Computed values

formula & system & functional & remark & adsorbate Cl–H bond length [angstrom] \\
\hline
HCl_ad on the Si termination of tetragonal MoSi$_{2}$(112) already bearing N adatoms at an areal density of 9.7 nm⁻² & 1.24 nm² cell & rev-vdW-DF2 & the surface itself rearranges; an adsorbed state may be short-lived; only a state on top of the layer, and a chemisorbed one may have been missed; the layer has a lower arrangement that the search missed; may include a further rebuilding of the surface & 1.36 \\